Computed values

1. rhombohedral Sr2CuSi (R3m, #160): HSE06 electronic density of states near the Fermi level (within about 0.2 eV) 0.536 states/eV per atom, Fermi-surface average of v_F 4.344 10⁵ m/s
2. CoCu3 (C2/m), (010) surface, 3.7 Å film: PBEsol electronic density of states near the Fermi level (within about 0.2 eV) 0.760 states/eV per atom, spin polarization ratio near the Fermi energy -57.38 %, highest spin moment of any atom 1.775 μ_B
3. Sc3IrGa2Al3 (P-62m), (10-10) surface, 23.0 Å film: MGGAC electronic density of states near the Fermi level (within about 0.2 eV) 0.375 states/eV per atom
4. BaPd2SnSb (P21/m), (010) surface, 9.3 Å film: HISS (remark: doubtful) electronic density of states near the Fermi level (within about 0.2 eV) 0.534 states/eV per atom
5. hexagonal VCu2 (P6/mmm, #191), (10-10) surface plane, 7.2 Å film: HSE06 electronic density of states near the Fermi level (within about 0.2 eV) 0.496 states/eV per atom
6. Zr2Sn, (100) film, about 8 Å thick, with Ge for the outermost Sn: PBEsol electronic density of states near the Fermi level (within about 0.2 eV) 1.180 states/eV per atom
7. orthorhombic W2Pt3Pd (Pmm2, #25), (110) surface plane, 9.0 Å film: HSE06 electronic density of states near the Fermi level (within about 0.2 eV) 0.380 states/eV per atom
8. tetragonal Ti3Au4Al (I4/mmm, #139): PBEsol electronic density of states near the Fermi level (within about 0.2 eV) 0.771 states/eV per atom, spin polarization ratio near the Fermi energy 4.45 %, isotropic shear modulus μ (Hill approximation) 40.20 GPa, VRH Young's modulus 111.0 GPa, elastic modulus C11 219.4 GPa, elastic modulus C12 97.49 GPa